monoclinic C4H3N3O4 in P2_1/c, no. 14 was studied in r2SCAN+rVV10 shifted to the HSE06 gap, where its n∞ equals 1.83, its ε∞ equals 3.36, its optical constant n at 589 nm equals 1.90, its long-wavelength birefringence equals 0.468, its birefringence at 589 nm equals 0.536 and its Abbe number equals 15. Within r2SCAN+rVV10, orthorhombic K2RhBr5 in Cmcm, no. 63 is found to have a splitting of the top two valence bands of 0.00 eV.